Simulation summary

Task: estimate the ωB97X-D3(BJ) result for an intermediate in the gas-phase formation of Rh(C2H5)F5 and Zn(C2H5)F from RhF6 and Zn(C2H5)2 via ligand exchange (quartet, whose only reacting bonds are the old Zn-C and the new Zn-F).
Answer: Rh-F bond length (bond that breaks during the reaction) 4.69 Å, bond order (Mayer) of the Rh–F bond broken on going from reactants to products 0.00, Zn-C bond length (bond that breaks during the reaction) 2.31 Å, bond order (Mayer) of the Zn–C bond broken on going from reactants to products 0.38, Rh–C separation for the bond created by the reaction 4.07 Å and Mayer bond order (MBO) of the Rh–C bond created during the reaction 0.00

Q: What does ωB97X-D3(BJ) give for the entrance-channel complex of the gas-phase RhF6 + HCl → RhClF5 + HF protolysis (quartet state)?
A: The Rh-F bond length (bond that breaks during the reaction) is 2.01 Å, the bond order (Mayer) of the Rh–F bond broken on going from reactants to products is 0.39, the H-Cl bond length (bond that breaks during the reaction) is 1.29 Å, the bond order (Mayer) of the H–Cl bond broken on going from reactants to products is 0.94, the Rh–Cl separation for the bond created by the reaction is 3.38 Å and the Mayer bond order (MBO) of the Rh–Cl bond created during the reaction is 0.04.